{"formula": "CrTi3(PO4)6", "sg": "R3", "xc": "r²SCAN", "theoretical band gap [eV]": 0.72}
{"formula": "AgGa(SO4)2", "sg": "C2/m", "xc": "HSE06", "theoretical band gap [eV]": 4.98}
{"formula": "Zn2ZrF8", "sg": "C2/m", "xc": "HSE06", "theoretical band gap [eV]": 7.07}
{"formula": "C11H10BrNO2", "sg": "P21", "xc": "HSE06", "theoretical band gap [eV]": 3.91}